* BiSb3S3Te3 (Cm, No. 8), neutral tellurium vacancy (V(Te)) (next to 3 Sb), 30 atoms/cell: PBE+D3(BJ) average nearest-neighbor outward relaxation at the defect site -0.247 angstrom, largest host-atom relaxation distance 0.403 angstrom
* MoAl5 (R-3c), neutral Al vacancy (next to 10 Al and 2 Mo), 48-atom cell: DFT (PBE) average nearest-neighbor outward relaxation at the defect site -0.076 angstrom, largest host-atom relaxation distance 0.231 angstrom
* WSTe (P-6m2, No. 187), neutral tellurium vacancy (V(Te)), 24 atoms/cell: PBE+D3(BJ) average nearest-neighbor outward relaxation at the defect site -0.145 angstrom, largest host-atom relaxation distance 0.194 angstrom
* MoSi3C4 (P3m1), neutral C vacancy (site 3 of 4), 32-atom cell: r2SCAN meta-GGA average nearest-neighbor outward relaxation at the defect site -0.149 angstrom, largest host-atom relaxation distance 0.203 angstrom